DFT results

SiO2 on Si3N4 (model 2), O atom (bonded to 2 Si at 1.62 to 1.63 Å with an angle of 128°; 5.8 Å into the amorphous SiO2 from the interface) in a stack by HSE06 ΔSCF (remark: atoms' shifts narrowly missed their lab check; one small model of the interface) → O 1s core-level shift with respect to the mean binding energy in the a-SiO2 interior -0.14 eV
amorphous In-Ga-Zn oxide (In:Ga:Zn = 5:1:6), O atom (neighbours In at 2.07 Å (which has 5 O), In at 2.16 Å (6 O), In at 2.20 Å (6 O)), defect-free, quenched sample 2 by HSE06 ΔSCF on r2SCAN geometries (remark: not checked against measurements; a learned potential made the glass) → EB(O 1s) − ⟨EB(O 1s, defect-free film)⟩ -0.33 eV
amorphous multicomponent oxide with In, Ga and Zn cations in a mole ratio of 1:3:2, O atom (of a hydroxyl; neighbours Ga at 1.84 Å (which has 4 O), In at 2.17 Å (6 O); H at 0.997 Å; 1.0 Å from the defect) at interstitial H (charge +1; as a hydroxyl; nearest metals Zn at 2.4 Å, Ga at 2.4 Å, In at 2.7 Å, Zn at 3.1 Å and In at 3.1 Å) by r2SCAN ΔSCF (remark: a learned potential made the glass; without the cell's charged background, about 0.2 eV higher per unit of positive charge) → EB(O 1s) − ⟨EB(O 1s, defect-free film)⟩ 1.19 eV
amorphous SiO2 film on a β-Ga2O3(-201) substrate, O atom (bonded to 1 Si at 1.64 Å and 2 Ga at 2.04 to 2.08 Å; 1.3 Å into the β-Ga2O3 from the interface) in a stack by PBEsol ΔSCF on HSE06 geometries (remark: atoms' shifts narrowly missed their lab check; one small model of the interface) → EB(O 1s) − mean EB(O 1s, β-Ga2O3 interior) 0.69 eV, initial-state part of the O 1s shift (relative to the mean line inside the β-Ga2O3) 0.30 eV, final-state (screening) part of the O 1s shift (relative to the mean line inside the β-Ga2O3) 0.39 eV
O-covered Ir(111) (0.25 ML, fcc sites, 2×2), O atom (bonded to C) of intact adsorbed COS, areal coverage of 0.98 per square nanometer by r2SCAN ΔSCF on r2SCAN+rVV10 geometries (remark: not checked against measurements; at best metastable, as a reacted form is lower) → O 1s binding energy plus the adsorbate-free surface's work function minus the 1s binding energy of O bonded to C in gaseous COS -4.55 eV, O 1s CLS in the initial-state approximation, relative to O bonded to C in gas-phase COS, after addition of the adsorbate-free slab's work function -0.98 eV, core-hole screening part of the O 1s CLS relative to O bonded to C in an isolated COS molecule, with the pre-adsorption surface work function added to the binding energy -3.57 eV
(001)-oriented monoclinic HfO2 on amorphous SiO2, O atom (bonded to 2 Hf at 1.89 to 2.03 Å with an angle of 113°; 4.5 Å from the defect's centre; 0.3 Å into the monoclinic HfO2 from the interface) at an O vacancy with added 2 H (charge 0; 0.3 Å into the amorphous SiO2 from the interface) in a stack by r2SCAN ΔSCF on HSE06 geometries (remark: atoms' shifts narrowly missed their lab check; one small model of the interface; atoms move off their sites) → ΔBE (O 1s, same atom, with defect minus without) 0.10 eV
HfO2/SiO2 on a (001)-oriented silicon substrate, O atom (bonded to 2 Si at 1.62 Å with an angle of 147°; 3.3 Å from the defect's centre; 2.5 Å into the amorphous SiO2 from the Si/SiO2 interface at the channel's upper face) at a Si dangling bond (backed by two Si and one O) with added OH (charge 0; 0.2 Å into the amorphous SiO2 from the Si/SiO2 interface at the channel's upper face) in a stack by PBEsol ΔSCF on HSE06 geometries (remark: atoms' shifts narrowly missed their lab check; one small model of the interface) → O 1s binding energy shift with respect to the average peak position within the amorphous SiO2 on top of the channel without the defect 0.15 eV, initial-state part of the O 1s shift (relative to the mean line inside the amorphous SiO2 on the channel's upper face without the defect) 0.16 eV, final-state (screening) part of the O 1s shift (relative to the mean line inside the amorphous SiO2 on the channel's upper face without the defect) -0.01 eV
monoclinic HfO2, H–O complex (H_i–O_i), charge -1, atom: O with 1 H at 0.97 Å, 3 Hf at 2.17 to 2.37 Å and 6 O at 2.29 to 2.61 Å, part of the defect by r2SCAN ΔSCF (remark: such values missed their lab check) → O 1s core-level shift with respect to the site-averaged pristine bulk value 0.73 eV, initial-state O 1s binding-energy shift with respect to the O site average in the pristine crystal 0.18 eV, core-hole screening component of the O 1s XPS chemical shift with respect to the mean over oxygen sites in the defect-free crystal 0.55 eV
dried a-SiO2 slab with a free OH coverage of 1.4 nm⁻² and strained Si exposed at the surface, O atom (bonded to C, and to Si of the surface) of intact adsorbed tBuCOOH, areal coverage of 0.69 per square nanometer by r2SCAN ΔSCF on r2SCAN+rVV10 geometries (remark: not checked against measurements; one small patch, and a learned potential made the glass; the surface is metastable, as it has a lower form; at best metastable, as a reacted form is lower) → core-level O 1s binding-energy shift (relative to O bonded to C in gaseous tBuCOOH) 1.90 eV, initial-state part of the O 1s shift (relative to O bonded to C in gaseous tBuCOOH) 2.90 eV, final-state (screening) part of the O 1s shift (relative to O bonded to C in gaseous tBuCOOH) -1.00 eV
amorphous multicomponent oxide with In, Ga and Zn cations in a mole ratio of 3:1:2, O atom (of a hydroxyl; neighbours Zn at 2.08 Å (which has 5 O), In at 2.27 Å (6 O), In at 2.31 Å (4 O); H at 0.976 Å; 0.98 Å from the defect) at interstitial H (charge -1; as a hydroxyl; nearest metals Zn at 2.3 Å, In at 2.4 Å, In at 2.7 Å, In at 2.8 Å and In at 3.0 Å) by r2SCAN ΔSCF (remark: a learned potential made the glass; metals trap two of the electrons, and in HSE06 such forms are almost never as stable as charge +1; includes a lasting rearrangement of the glass; without the cell's charged background, about 0.2 eV higher per unit of positive charge) → EB(O 1s) − ⟨EB(O 1s, defect-free film)⟩ 1.79 eV
pristine (010) facet of Pnma NiSi (smallest lattice constant b), O atom (in O3Ru; bonded to Ru, and to 2 Ni of the surface) of reacted RuO4 (split into O3Ru (on Ni and Si) and O (on Si)), areal coverage of 0.89 per square nanometer by RPBE ΔSCF on r2SCAN+rVV10 geometries (remark: not checked against measurements; the thin slab distorts; the surface is metastable, as it has a lower form; other products may be lower) → O 1s binding energy plus the adsorbate-free surface's work function minus the 1s binding energy of O bonded to Ru in gaseous RuO4 -4.83 eV
amorphous multicomponent oxide with In, Ga and Zn cations in a mole ratio of 1:1:2, O atom (of a hydroxyl; neighbours Ga at 1.85 Å (which has 4 O), In at 2.16 Å (5 O); H at 0.990 Å; 0.99 Å from the defect) at interstitial H (charge +1; as a hydroxyl; nearest metals Ga at 2.4 Å, Ga at 2.6 Å, In at 2.8 Å, Zn at 3.1 Å and In at 3.3 Å) by LAK ΔSCF on r2SCAN geometries (remark: a learned potential made the glass; without the cell's charged background, about 0.2 eV higher per unit of positive charge) → EB(O 1s) − ⟨EB(O 1s, defect-free film)⟩ 1.78 eV
low-density amorphous InGaZnO4 (5.24 g/cm³), O atom (neighbours Zn at 1.96 Å (which has 4 O), Zn at 1.98 Å (4 O), In at 2.19 Å (6 O), In at 2.22 Å (4 O); 2.51 Å from the defect) at an O vacancy (charge 0; the missing O was bonded to 2 In and 1 Zn; nearest metals In at 1.6 Å, In at 1.7 Å, Zn at 2.2 Å, Ga at 3.2 Å and Zn at 3.3 Å) by r2SCAN ΔSCF (remark: not checked against measurements; a learned potential made the glass) → EB(O 1s) − ⟨EB(O 1s, defect-free film)⟩ -0.20 eV
O(2×1)/Mo(110) with threefold-hollow adsorption at θ_O = 0.5, O atom (in CO; bonded to C) of reacted Mo(CO)6 (split into C5MoO5 (on Mo and O) and CO (on Mo)), areal coverage of 0.89 per square nanometer by RPBE ΔSCF on r2SCAN+rVV10 geometries (remark: not checked against measurements; other products may be lower) → O 1s XPS chemical shift (work function of the adsorbate-free surface added) from O bound to C in gas-phase molybdenum hexacarbonyl -3.31 eV
HfO2/SiO2 gate stack on Si0.75Ge0.25(001) biaxially strained to Si, O atom (bonded to 3 Hf at 1.97 to 2.27 Å; 3.6 Å into the amorphous HfO2 from the SiO2/HfO2 interface nearest the channel's lower face) in a stack by HSE06 ΔSCF (remark: atoms' shifts narrowly missed their lab check; one small model of the interface; the alloy is an ordered stand-in; includes this model's interface dipole) → ΔEB(O 1s) relative to the average inside the amorphous SiO2 on the upper channel face -1.33 eV
amorphous In-Zn mixed oxide with a molar In-to-Zn ratio of 2:1, O atom (neighbours Zn at 1.93 Å (which has 4 O), Zn at 2.03 Å (4 O), Zn at 2.05 Å (4 O), In at 2.22 Å (6 O)), quenched, defect-free, sample ID 1 by LAK ΔSCF on r2SCAN geometries (remark: not checked against measurements; a learned potential made the glass) → EB(O 1s) − ⟨EB(O 1s, defect-free film)⟩ 0.03 eV
a-HfO2-coated a-InGaZnO4, O atom (bonded to 1 H at 0.99 Å and 3 Hf at 2.13 to 2.67 Å; bonded to the added H; 2.6 Å into the amorphous HfO2 from the interface) at interstitial H (charge +1; 1.7 Å into the amorphous HfO2 from the interface) in a stack by PBEsol ΔSCF on HSE06 geometries (remark: atoms' shifts narrowly missed their lab check; one small model of the interface; the band offset between the layers probably has the wrong sign) → O 1s core-electron binding energy shift (ΔCEBE), zeroed at the interior average of the amorphous InGaZnO4 film without the defect 0.90 eV, initial-state contribution to the O 1s core-level shift relative to the mean line position inside defect-free amorphous InGaZnO4 0.14 eV, screening contribution to the O 1s binding-energy shift with respect to the average inside the a-InGaZnO4 without the defect 0.76 eV
amorphous HfO2 between TiN(001) electrodes, O atom (bonded to 4 Hf at 2.04 to 2.83 Å; 2.6 Å from the defect's centre; 4.5 Å into the amorphous HfO2 from the electrode's outer plane) at an O vacancy (4.3 Å into the amorphous HfO2 from the electrode's outer plane) in a stack by LAK ΔSCF on r2SCAN geometries (remark: atoms' shifts narrowly missed their lab check; one small model of the interface; the stack has a lower, rebuilt form; the shift's zero is unsure by a few tenths of an eV) → O 1s core-level shift relative to the mean binding energy 3 to 5.5 Å from the metal in defect-free amorphous HfO2 -0.20 eV
amorphous In-Ga-Zn oxide (In:Ga:Zn = 2:2:1), O atom (of a hydroxyl; neighbours In at 2.08 Å (which has 5 O), In at 2.26 Å (6 O), In at 2.59 Å (5 O); H at 0.986 Å; 0.99 Å from the defect) at interstitial H (charge -1; as a hydroxyl; nearest metals In at 2.6 Å, In at 2.6 Å, In at 2.7 Å, Ga at 2.8 Å and In at 2.8 Å) by LAK ΔSCF on r2SCAN geometries (remark: a learned potential made the glass; it may ionize in a larger cell; metals trap two of the electrons, and in HSE06 such forms are almost never as stable as charge +1; without the cell's charged background, about 0.2 eV higher per unit of positive charge) → EB(O 1s) − ⟨EB(O 1s, defect-free film)⟩ 1.06 eV
amorphous Ga-Zn mixed oxide with a molar Ga-to-Zn ratio of 2:1, O atom (of a hydroxyl; neighbours Ga at 1.89 Å (which has 4 O), Ga at 1.89 Å (4 O); H at 1.048 Å; 1.05 Å from the defect) at interstitial H (charge +1; as a hydroxyl; nearest metals Ga at 2.2 Å, Ga at 2.3 Å, Ga at 2.6 Å, Ga at 2.8 Å and Ga at 3.4 Å) by HSE06 ΔSCF on r2SCAN geometries (remark: a learned potential made the glass; without the cell's charged background, about 0.2 eV higher per unit of positive charge) → EB(O 1s) − ⟨EB(O 1s, defect-free film)⟩ 0.95 eV
Mo(110)/m-HfO2(010)/Mo(110) MIM structure with 5.6 added oxygen atoms per nm², O atom (bonded to 3 Hf at 2.03 to 2.15 Å; 3.9 Å into the monoclinic HfO2(010) from the electrode's outer plane) in a stack by PBEsol ΔSCF on r2SCAN geometries (remark: atoms' shifts narrowly missed their lab check; one small model of the interface; the shift's zero is unsure by a few tenths of an eV) → ΔBE(O 1s) vs. the mean in monoclinic HfO2(010) at 3–5.5 Å from the metal -0.37 eV, initial-state O 1s CLS vs. the mean line in m-HfO2(010) 3–5.5 Å from the metal -0.37 eV, final-state relaxation contribution to the O 1s XPS chemical shift from the average peak position 3 to 5.5 Å away from the metal in monoclinic HfO2(010) 0.00 eV
amorphous ZrO2 on amorphous SiO2, O atom (bonded to 2 Si at 1.70 to 1.71 Å and 1 Zr at 2.36 Å; 1.4 Å into the amorphous SiO2 from the interface) in a stack by HSE06 ΔSCF (remark: atoms' shifts narrowly missed their lab check; one small model of the interface; includes this model's interface dipole) → O 1s core-level shift with respect to the mean binding energy in the a-ZrO2 interior 2.28 eV
a-Al2O3-coated a-InGaZnO4, O atom (bonded to 2 Ga at 1.88 to 1.98 Å and 1 Zn at 1.97 Å; 2.9 Å from the defect's centre; 2.6 Å into the amorphous InGaZnO4 from the interface) at a Ga vacancy with added 2 H (charge -1; 2.0 Å into the amorphous InGaZnO4 from the interface) in a stack by r2SCAN ΔSCF on HSE06 geometries (remark: atoms' shifts narrowly missed their lab check; one small model of the interface; includes a wider rearrangement of the stack; a lower structure may be missing) → ΔBE (O 1s, same atom, with defect minus without) -0.41 eV
amorphous form of Ga2O3, O atom (neighbours Ga at 1.84 Å (which has 4 O), Ga at 1.89 Å (5 O), Ga at 2.13 Å (5 O); 2.47 Å from the defect) at an O vacancy holding one H (charge -1; as H on metal; the missing O was bonded to 3 Ga; nearest metals Ga at 1.3 Å, Ga at 1.6 Å, Ga at 2.6 Å, Ga at 3.5 Å and Ga at 3.5 Å) by LAK ΔSCF on r2SCAN geometries (remark: not checked against measurements; a learned potential made the glass; metals trap two of the electrons, and in HSE06 such forms are almost never as stable as charge +1; without the cell's charged background, about 0.2 eV higher per unit of positive charge) → EB(O 1s) − ⟨EB(O 1s, defect-free film)⟩ -1.11 eV
monoclinic ZrO2 (P21/c), Cl on O's site next to interstitial H, charge +2, on the O site with 3 Zr at 2.05 to 2.16 Å, atom: O with 1 H at 0.98 Å, 3 Zr at 2.25 to 2.28 Å, 2 O at 2.57 to 2.72 Å and 1 Cl at 2.64 Å, 1.0 Å from the defect by r2SCAN ΔSCF (remark: such values missed their lab check) → O 1s core-level shift relative to the same site in the perfect crystal 2.34 eV, O 1s core-level shift with respect to the site-averaged pristine bulk value 2.12 eV, initial-state contribution to the O 1s core-level shift relative to the same site in the perfect crystal 1.65 eV, screening contribution to the O 1s binding-energy shift with respect to the corresponding site in the pristine crystal 0.69 eV
amorphous In-Ga-Zn oxide (In:Ga:Zn = 1:1:4), O atom (neighbours Zn at 1.90 Å (which has 4 O), Zn at 1.97 Å (4 O), Zn at 1.98 Å (3 O), Zn at 1.99 Å (5 O); 3.06 Å from the defect) at an O vacancy holding one H (charge +1; as H on metal; the missing O was bonded to 4 Zn; nearest metals Zn at 2.0 Å, Zn at 2.0 Å, Zn at 2.0 Å, Zn at 3.0 Å and Zn at 3.4 Å) by HSE06 ΔSCF on r2SCAN geometries (remark: not checked against measurements; a learned potential made the glass; without the cell's charged background, about 0.2 eV higher per unit of positive charge) → EB(O 1s) − ⟨EB(O 1s, defect-free film)⟩ 0.49 eV
a-Al2O3-coated a-InGaZn4O7, O atom (bonded to 3 Al at 1.73 to 2.01 Å; 1.4 Å from the defect's centre; 2.3 Å into the amorphous Al2O3 from the interface) at an O vacancy with added 2 H (charge +2; 1.4 Å into the amorphous Al2O3 from the interface) in a stack by r2SCAN ΔSCF on HSE06 geometries (remark: atoms' shifts narrowly missed their lab check; one small model of the interface; includes a wider rearrangement of the stack; includes this model's interface dipole) → O 1s core-electron binding energy shift (ΔCEBE), zeroed at the interior average of the amorphous InGaZn4O7 film without the defect 1.12 eV
amorphous In-Ga-Zn oxide (In:Ga:Zn = 1:3:6), O atom (neighbours Ga at 1.84 Å (which has 4 O), Zn at 1.94 Å (5 O), Zn at 2.31 Å (5 O), In at 2.34 Å (6 O)), defect-free, quenched sample 1 by LAK ΔSCF on r2SCAN geometries (remark: not checked against measurements; a learned potential made the glass) → EB(O 1s) − ⟨EB(O 1s, defect-free film)⟩ -0.08 eV
amorphous multicomponent oxide with In, Ga and Zn cations in a mole ratio of 5:1:3, O atom (neighbours Zn at 1.98 Å (which has 4 O), In at 2.14 Å (5 O), In at 2.20 Å (5 O), In at 2.27 Å (6 O); 2.69 Å from the defect) at an O vacancy holding one H (charge +1; as H on metal; the missing O was bonded to 3 In and 1 Ga; nearest metals Ga at 1.8 Å, In at 2.2 Å, In at 2.3 Å, In at 2.3 Å and In at 3.4 Å) by LAK ΔSCF on r2SCAN geometries (remark: not checked against measurements; a learned potential made the glass; without the cell's charged background, about 0.2 eV higher per unit of positive charge) → EB(O 1s) − ⟨EB(O 1s, defect-free film)⟩ 0.12 eV
amorphous multicomponent oxide with In, Ga and Zn cations in a mole ratio of 3:1:1, O atom (neighbours Ga at 1.89 Å (which has 5 O), In at 2.03 Å (4 O), In at 2.17 Å (5 O); 2.61 Å from the defect) at an O vacancy (charge +2; the missing O was bonded to 4 In; nearest metals In at 2.4 Å, Ga at 2.4 Å, In at 2.6 Å, In at 2.7 Å and In at 2.7 Å) by HSE06 ΔSCF on r2SCAN geometries (remark: not checked against measurements; a learned potential made the glass; the structure isn't a minimum in HSE06; without the cell's charged background, about 0.2 eV higher per unit of positive charge) → EB(O 1s) − ⟨EB(O 1s, defect-free film)⟩ 0.88 eV
uncovered (0001) face of ruthenium, O atom (bonded to Ru) of intact adsorbed RuO4, areal coverage of 0.99 per square nanometer by RPBE ΔSCF on r2SCAN+rVV10 geometries (remark: not checked against measurements; partly dissociated, with a bond stretched by over 18%; at best metastable, as a reacted form is lower) → O 1s binding energy plus the adsorbate-free surface's work function minus the 1s binding energy of O bonded to Ru in gaseous RuO4 -4.97 eV
uncovered (0001) face of cobalt, O atom (bonded to H and C, and to Co of the surface) of intact adsorbed EtOH, areal coverage of 1.19 per square nanometer by PBEsol ΔSCF on r2SCAN+rVV10 geometries (remark: not checked against measurements) → core-level O 1s binding-energy shift (relative to O bonded to H and C in gaseous EtOH, after adding the adsorbate-free surface's work function) -0.65 eV